Formula & System & Theory & Remark & Result \\
\hline
uncoated TiN(100) substrate & ordered monolayer of the phosphonic acid C18H39O3P (R-PO(OH)2 → RPO3* + H2, R = octadecyl) & optB88-vdW on rev-vdW-DF2 geometries & not checked against measurements; a small difference, which magnifies errors; at one density or more, includes a rearrangement of the surface & ΔE_rxn per additional molecule for a coverage change from 3.74 to 4.48 nm⁻² (exothermic if negative) -4.4 eV \\
model SiOCH: methylated a-SiO2, 2.8 Si-CH3 nm⁻², 1.4 OH nm⁻² & inhibitor layer of phenol (bound by phenol → C6H5O* + H*, opening a bond of the surface), supercell area of 1.45 nm² & ωB97M-V//r²SCAN+rVV10 & r2SCAN+rVV10 missed its lab check on layers' densities and losses; one patch of a glass that a learned potential made; the slab may have a lower form; this layer may not form & ΔE per molecule added, θ = 0 → 0.7 nm⁻² -0.97 eV; ΔE per molecule added, θ = 0.7 → 1.4 nm⁻² -0.72 eV; ΔE per molecule added, θ = 1.4 → 2.1 nm⁻² -1.18 eV; ΔE per molecule added, θ = 2.1 → 2.8 nm⁻² -0.56 eV; ΔE per molecule added, θ = 2.8 → 3.4 nm⁻² -0.76 eV \\
bare (0001)-oriented α-Al2O3 substrate & ordered monolayer of the carboxylic acid C13H26O2 (R-COOH → RCOO* + H*, R = dodecyl, H* on a surface anion) & rev-vdW-DF2 & not checked against measurements; a small difference, which magnifies errors & ΔE_rxn per additional molecule for a coverage change from 2.56 to 3.41 nm⁻² (exothermic if negative) -3.7 eV; ΔE_rxn per additional molecule for a coverage change from 3.41 to 5.11 nm⁻² (exothermic if negative) -2.7 eV \\
bare Mo(110) & inhibitor layer of tris(dimethylamino)(methyl)silane (bound by SiMe(NMe2)3 → SiC5H15N2* + C2H6N*), 1.54 nm² cell & rev-vdW-DF2//r²SCAN+rVV10 & r2SCAN+rVV10 missed its lab check on layers' densities and losses & ΔE per molecule added, θ = 0 → 0.7 nm⁻² -3.41 eV; ΔE per molecule added, θ = 0.7 → 1.3 nm⁻² -2.71 eV; ΔE per molecule added, θ = 1.3 → 2 nm⁻² 2.81 eV \\
bare W(110) & ordered monolayer of the alkyne C14H26 (R-C≡CH → RCC* + ½ H2, R = dodecyl) & r²SCAN+rVV10 on rev-vdW-DF2 geometries & not checked against measurements; a small difference, which magnifies errors & ΔE_rxn per additional molecule for a coverage change from 3.54 to 4.04 nm⁻² (exothermic if negative) -3.8 eV; ΔE_rxn per additional molecule for a coverage change from 4.04 to 4.72 nm⁻² (exothermic if negative) -4.7 eV \\
bare Ru(0001) slab & inhibitor layer of 1-octanethiol (bound by OctSH → C8H17S* + ½ H2), supercell area of 1.57 nm² & r²SCAN+rVV10 & this method missed its lab check on layers' densities and losses & ΔE per molecule added, θ = 0 → 0.6 nm⁻² -3.48 eV; ΔE per molecule added, θ = 0.6 → 1.3 nm⁻² -3.42 eV; ΔE per molecule added, θ = 1.3 → 1.9 nm⁻² -3.05 eV; ΔE per molecule added, θ = 1.9 → 2.5 nm⁻² -2.06 eV; ΔE per molecule added, θ = 2.5 → 3.2 nm⁻² -2.77 eV; ΔE per molecule added, θ = 3.2 → 3.8 nm⁻² -2.74 eV \\
pristine m-WO3(001) & ordered monolayer of the sulfonic acid C6H6O3S (R-SO3H → RSO3* + H*, R = phenyl, H* on a surface anion) & r²SCAN+rVV10 on rev-vdW-DF2 geometries & not checked against measurements; a small difference, which magnifies errors; at one density or more, protons moved, so the layer isn't quite the equation's product & ΔE_rxn per additional molecule for a coverage change from 1.84 to 3.69 nm⁻² (exothermic if negative) -1.8 eV \\
bare anatase TiO2(101) slab & ordered monolayer of the phosphonic acid C4H11O3P (R-PO(OH)2 → RPO3H* + H*, R = butyl, H* on a surface anion) & r²SCAN+rVV10 on rev-vdW-DF2 geometries & not checked against measurements; a small difference, which magnifies errors & ΔE_rxn per additional molecule for a coverage change from 2.58 to 3.45 nm⁻² (exothermic if negative) -2.1 eV \\
β-Si3N4(0001) with 6.0 OH and 6.0 NH per nm² & inhibitor layer of trimethoxy(propyl)silane (bound by Si(nPr)(OMe)3 + H* → SiC5H13O2* + CH4O), 1.50 nm² cell & ωB97M-V//r²SCAN+rVV10 & r2SCAN+rVV10 missed its lab check on layers' densities and losses; the slab has a lower form; this layer may not form & ΔE per molecule added, θ = 0 → 0.7 nm⁻² -0.99 eV; ΔE per molecule added, θ = 0.7 → 1.3 nm⁻² -0.95 eV; ΔE per molecule added, θ = 1.3 → 2 nm⁻² -1.02 eV; ΔE per molecule added, θ = 2 → 2.7 nm⁻² -0.03 eV \\
unmodified copper (111) & ordered monolayer of the sulfonic acid C12H26O3S (R-SO3H → RSO3* + ½ H2, R = dodecyl) & rev-vdW-DF2 & not checked against measurements; a small difference, which magnifies errors & ΔE_rxn per additional molecule for a coverage change from 3.64 to 4.55 nm⁻² (exothermic if negative) -2.3 eV; ΔE_rxn per additional molecule for a coverage change from 4.55 to 5.21 nm⁻² (exothermic if negative) -1.4 eV \\
amorphous HfO2 with 6.7 OH/nm² & inhibitor layer of diethyl disulfide (bound by Et2S2 → Et2S2*), supercell area of 1.19 nm² & r²SCAN+rVV10 & this method missed its lab check on layers' densities and losses; one more molecule would fit; one patch of a glass that a learned potential made; this layer may not form & ΔE per molecule added, θ = 0 → 0.8 nm⁻² -1.25 eV; ΔE per molecule added, θ = 0.8 → 1.7 nm⁻² -0.66 eV \\
unmodified platinum (111) & ordered monolayer of the thiol C11H24S (R-SH → RS* + ½ H2, R = undecyl) & rev-vdW-DF2 & not checked against measurements; a small difference, which magnifies errors & ΔE_rxn per additional molecule for a coverage change from 3.75 to 4.28 nm⁻² (exothermic if negative) -1.9 eV; ΔE_rxn per additional molecule for a coverage change from 4.28 to 5.00 nm⁻² (exothermic if negative) -1.4 eV \\